Simulation summary

Task: estimate the transition-state theory on r2SCAN+rVV10 result for the reaction Si-O + H2O → Si-OH + H-O of one molecule with one Si-O bond in Zn2SiO4 (amorphous) (at one 1.65 Å bond picked as typical, with the attacked Si bonded to 4 O, and the leaving O to 1 Si and 2 Zn at angles of 117° and 134° to the bond) (remark: not checked against measurements; a learned potential made the glass; other bonds change too; the search is unsure in glasses with a metal; the highest of 2 saddles; rough, as the saddle's unstable mode wasn't resolved; no tunnelling or back reaction).
Answer: log10 of the rate per bond in s⁻¹ (in equilibrium with the gas at 1 bar, 400 °C) -7.2 and log10 of the rate per bond in s⁻¹ (in equilibrium with the gas at 1 bar, 900 °C) -2.1

Task: estimate the transition-state theory on r2SCAN+rVV10 result for the reaction Hf-O + NH3 → Hf-NH2 + H-O of one molecule with one Hf-O bond in HfO2 (amorphous) (at one 3.55 Å bond picked for a low transition state, with the attacked Hf bonded to 6 O, and the leaving O to 3 Hf at angles of 85°, 95° and 126° to the bond) (remark: not checked against measurements; a learned potential made the glass; other bonds change too; the search is unsure in glasses with a metal; the attacked bond doesn't fully break; counted from a lower form of the glass; no tunnelling or back reaction).
Answer: log10 of the rate per bond in s⁻¹ (in equilibrium with the gas at 1 bar, 400 °C) 0.1 and log10 of the rate per bond in s⁻¹ (in equilibrium with the gas at 1 bar, 900 °C) 2.1

Task: estimate the transition-state theory on r2SCAN+rVV10 result for the reaction Si-O + NH3 → Si-NH2 + H-O of one molecule with one Si-O bond in Al2SiO5 (amorphous) (at one 1.66 Å bond picked as typical, with the attacked Si bonded to 4 O, and the leaving O to 1 Si and 2 Al at angles of 106° and 116° to the bond) (remark: not checked against measurements; a learned potential made the glass; other bonds change too; may be several orders of magnitude too high; the search is unsure in glasses with a metal; the attacked bond doesn't fully break; no tunnelling or back reaction).
Answer: log10 of the rate per bond in s⁻¹ (in equilibrium with the gas at 1 bar, 25 °C) -31.7

Task: estimate the transition-state theory on r2SCAN+rVV10 result for the reaction Ti-O + NH3 → Ti-NH2 + H-O of one molecule with one Ti-O bond in TiO2 (amorphous) (at one 1.92 Å bond picked for a low transition state, with the attacked Ti bonded to 5 O, and the leaving O to 3 Ti at angles of 105° and 114° to the bond) (remark: not checked against measurements; a learned potential made the glass; other bonds change too; the search is unsure in glasses with a metal; the attacked bond doesn't fully break; no tunnelling or back reaction).
Answer: log10 of the rate per bond in s⁻¹ (in equilibrium with the gas at 1 bar, 400 °C) 0.2 and log10 of the rate per bond in s⁻¹ (in equilibrium with the gas at 1 bar, 900 °C) 2.3